Y2O2BrI [No. 99], applied [110]–[001] shear of +2.25%
functional: rVV10
E_strain: 0.483 meV per atom
shear stress σs: 0.309 GPa

wurtzite CdSe, -2.25% uniaxial deformation along [11-20], cell otherwise fixed
functional: r2SCAN
E_strain: 3.896 meV per atom
uniaxial stress (tension positive): -1.689 GPa

C40 VSi2, applied [11-20]–[1-100] shear of +2.25%
functional: SevenNet-l3i5 (machine-learned potential)
E_strain: 1.547 meV per atom
shear stress σs: 1.727 GPa

orthorhombic GeS, applied [010]–[100] shear of +3%
functional: optB88-vdW
E_strain: 1.038 meV per atom
shear stress σs: 0.500 GPa

AuCu I, -0.8% [001] uniaxial strain
functional: PET-OMat-S (machine-learned potential)
E_strain: 0.055 meV per atom
uniaxial stress (tension positive): -0.151 GPa

rock-salt CaSe [No. 225], +1% [111] uniaxial strain
functional: r2SCAN
E_strain: 0.573 meV per atom
uniaxial stress (tension positive): 0.753 GPa

Y5InN6 [No. 10], biaxially strained by +2.4% in the (010) plane
functional: PBEsol
E_strain: 17.39 meV per atom
average in-plane stress (σxx + σyy)/2 (tensile > 0): 7.995 GPa

Pd3Si2 [R-3m], +2.4% biaxial strain in the (0001) plane
functional: TM
remark: doubtful
E_strain: 12.94 meV per atom

AgInSe2 [No. 166], biaxially strained by +1.5% in the (11-20) plane
functional: HSE06
E_strain: 3.142 meV per atom
average in-plane stress (σxx + σyy)/2 (tensile > 0): 1.502 GPa

Al2BP2As [P3m1], -0.5% biaxial strain in the (10-10) plane
functional: PBEsol
E_strain: 0.616 meV per atom
average in-plane stress (σxx + σyy)/2 (tensile > 0): -1.058 GPa

LaIn2BiTe4 [No. 10], (001) in-plane biaxial strain of +3.6%, no out-of-plane cell relaxation
functional: BEEF-vdW
E_strain: 17.49 meV per atom
average in-plane stress (σxx + σyy)/2 (tensile > 0): 1.928 GPa

GaAlTeS [No. 156], biaxially strained by -1.6% in the (0001) plane
functional: r2SCAN+rVV10
E_strain: 5.014 meV per atom
average in-plane stress (σxx + σyy)/2 (tensile > 0): -1.948 GPa

AgInTe2O8 [No. 12], (001) in-plane biaxial strain of +3%, no out-of-plane cell relaxation
functional: r2SCAN+SOC
E_strain: 10.08 meV per atom
average in-plane stress (σxx + σyy)/2 (tensile > 0): 3.219 GPa

BaSr5SSe3Te2 [No. 8], -2.4% uniaxial deformation along [100], cell otherwise fixed
functional: SevenNet-0 (machine-learned potential)
E_strain: 4.559 meV per atom
uniaxial stress (tension positive): -1.886 GPa

Pb4Se2STe [Cm], -1% uniaxial strain along [001]
functional: r2SCAN
E_strain: 0.480 meV per atom
uniaxial stress (tension positive): -0.520 GPa

NaAgCdGeSe4 [I-4], +1% uniaxial strain along [100]
functional: PBEsol
E_strain: 0.194 meV per atom
uniaxial stress (tension positive): 0.235 GPa

Rb3KI4 [No. 65], biaxially strained by -2% in the (001) plane
functional: MACE-MPA-0 (machine-learned potential)
E_strain: 2.137 meV per atom
average in-plane stress (σxx + σyy)/2 (tensile > 0): -0.352 GPa

GaBP2 [No. 115], -1% [001] uniaxial strain
functional: r2SCAN
E_strain: 1.017 meV per atom
uniaxial stress (tension positive): -2.015 GPa

PbTe [No. 194], biaxially strained by -2.4% in the (11-20) plane
functional: GFN1-xTB (tight binding)
E_strain: 9.560 meV per atom
average in-plane stress (σxx + σyy)/2 (tensile > 0): -2.132 GPa

TaNbW2Mo8 [P-1], +2.4% biaxial strain in the (100) plane
functional: PBEsol
remark: doubtful
E_strain: 23.63 meV per atom

ZrGeO4 [No. 65], biaxially strained by -1.5% in the (001) plane
functional: WC
E_strain: 6.361 meV per atom
average in-plane stress (σxx + σyy)/2 (tensile > 0): -5.987 GPa

SrTa2O6 [C2/m], +2.4% shear strain between [100] and [010]
functional: r2SCAN
E_strain: 1.285 meV per atom
shear stress σs: 1.168 GPa

BeZn3Te4 [No. 115], biaxially strained by +2.4% in the (100) plane
functional: SevenNet-l3i5 (machine-learned potential)
E_strain: 8.777 meV per atom
average in-plane stress (σxx + σyy)/2 (tensile > 0): 2.054 GPa

NaYO2 [No. 194], +2% [11-20] uniaxial strain
functional: BLYP
E_strain: 3.089 meV per atom
uniaxial stress (tension positive): 3.579 GPa